Computed values

* luzonite Ga₃AlAs₄, Ga-site Ta, ordered alloy: r2SCAN tantalum Bader net charge at a total defect charge of +2 1.60 e, tantalum Bader net charge at a total defect charge of +1 1.47 e, tantalum Bader net charge at a total defect charge of 0 1.29 e
* single W adatom on Cu(111) with both in-plane lattice constants reduced by 3%: transition-state theory on r2SCAN+rVV10 (remark: not checked against measurements; only a scale, as the barrier is under 3 kT) hop frequency per pathway in the easiest direction at 25 °C 4.5e+11 s⁻¹, hop frequency per pathway in the easiest direction at 100 °C 5.4e+11 s⁻¹, hop frequency per pathway in the easiest direction at 250 °C 6.7e+11 s⁻¹, hop frequency per pathway in the easiest direction at 400 °C 7.6e+11 s⁻¹
* amorphous In-Ga-Zn oxide (In:Ga:Zn = 2:1:3), Zn atom (bonded to 4 O; 3.39 Å from the defect) at interstitial H (charge -1; as H on metal; nearest metals In at 1.8 Å, Zn at 2.4 Å, Zn at 2.5 Å, In at 2.8 Å and Zn at 3.0 Å): HSE06 on r2SCAN geometries (remark: such values missed their lab check; a learned potential made the glass; usually not the lowest form at this charge) ⁶⁷Zn quadrupole coupling constant (C_Q) -30.1 MHz
* monoclinic HfO₂ (P2₁/c), O-site S neighboring Hf-site Zr, charge +2, on the O site with 3 Hf at 2.04 to 2.14 Å, atom: S with 1 O at 1.71 Å, 1 Zr at 2.50 Å and 4 Hf at 2.51 to 3.34 Å, part of the defect: r2SCAN net Bader charge on S in the ground state -0.11 e
* amorphous InGaZnO4 with 6.9 OH per nm², C atom (bonded to H, 2 C and Pt) of intact adsorbed Pt(MeCp)Me3, coverage 0.86 per nm²: r2SCAN ΔSCF on r2SCAN+rVV10 geometries (remark: not checked against measurements; one small patch, and a learned potential made the glass; the surface is metastable, as it has a lower form; partly dissociated, with a bond stretched by over 18%; a bond of the surface opens) core-level C 1s binding-energy shift (relative to C bonded to H, 2 C and Pt in gaseous Pt(MeCp)Me3, 1.42, 1.43 and 2.33 Å from its heavy neighbours) -1.38 eV, initial-state part of the C 1s shift (relative to C bonded to H, 2 C and Pt in gaseous Pt(MeCp)Me3, 1.42, 1.43 and 2.33 Å from its heavy neighbours) -0.53 eV, final-state (screening) part of the C 1s shift (relative to C bonded to H, 2 C and Pt in gaseous Pt(MeCp)Me3, 1.42, 1.43 and 2.33 Å from its heavy neighbours) -0.85 eV
* amorphous multicomponent oxide with In, Ga and Zn cations in a mole ratio of 2:1:2, O atom (bonded to 1 In and 3 Zn at 1.96 to 2.16 Å), quenched structure 6, no defects: LAK on r2SCAN geometries (remark: such values missed their lab check; a learned potential made the glass) electric quadrupole coupling constant C_Q of the O-17 nucleus 2.99 MHz
* bilayer of α-In2Se3-type Al2Se3 (fourfold side down) sliding from AbBcA BaAcB to AbBcA CbBaC stacking, sites labeled bottom to top, uppercase for anions and lowercase for cations: LDA (remark: not checked against measurements; rough, as the gap is nearly or fully closed; the LDA lacks long-range dispersion) interlayer binding energy (in AbBcA BaAcB stacking) 8.89 meV/Å²
* Mo(N(CH₃)₂)4 adsorbed on Mo(321) precovered with 10.8 H per nm², 1.67 nm² surface supercell: rev-vdW-DF2 shortest molybdenum-molybdenum bond from adsorbate to surface 2.63 angstrom, minimum adsorbate–surface N–Mo distance 2.14 angstrom, longest Mo–N bond in the adsorbed species 2.14 angstrom, longest C–N bond in the adsorbed species 1.48 angstrom